Formula & Symmetry & Functional & Longitudinal sound velocity v$_{l}$ (polycrystalline) [km s⁻¹] & Speed of sound (shear waves, polycrystal) [km s⁻¹] & θ$_{D}$ from elastic constants [K] \\
\hline
orthorhombic ordered Zn$_{0.75}$Hg$_{0.25}$S$_{0.25}$Se$_{0.5}$Te$_{0.25}$ & Pmm2, no. 25 & PBEsol & 3.887 & 1.992 & 229.3 \\
HfPdPb & F-43m & PET-OMat-S (machine-learned potential) & 3.724 & 1.949 & 230.2 \\
InGa3Al2N6 & Cm & PBEsol & 7.504 & 4.170 & 609.0 \\
cubic lanthanum silver sulfide (La$_{5}$AgS$_{8}$) & F-43m, no. 216 & PET-MAD-S 1.6 (machine-learned potential) & 3.905 & 1.676 & 181.2 \\
triclinic ordered Al$_{0.75}$Ga$_{0.25}$P$_{0.25}$As$_{0.5}$Sb$_{0.25}$ & P1, no. 1 & GFN1-xTB (tight binding) & 4.999 & 2.619 & 307.3 \\
cubic intermetallic ScTiAl$_{6}$ & Fm-3m, no. 225 & r2SCAN & 8.009 & 4.901 & 636.4 \\
orthorhombic intermetallic RuPtAgAl$_{3}$ & Amm2, no. 38 & PBEsol & 5.006 & 2.466 & 336.8 \\
monoclinic AlAs$_{2}$Ga$_{2}$P & Cm, no. 8 & r2SCAN & 5.747 & 3.362 & 396.5 \\